{"formula": "MgMn₂(PO₄)₂F₂", "sg": "P1", "xc": "r²SCAN+U", "electrons per atom (filled shells, Mn 3d)": 4.8, "band centre from the valence band top (filled shells, Mn 3d) [eV]": -3.82, "electrons per atom (filled shells, P 3p)": 1.0, "band centre from the valence band top (filled shells, P 3p) [eV]": -6.04, "electrons per atom (filled shells, O 2p)": 5.1, "band centre from the valence band top (filled shells, O 2p) [eV]": -3.81}
{"formula": "Ag₂NiCr₂Se₆", "sg": "C2/m", "xc": "r²SCAN", "volume [Å³ per atom]": 21}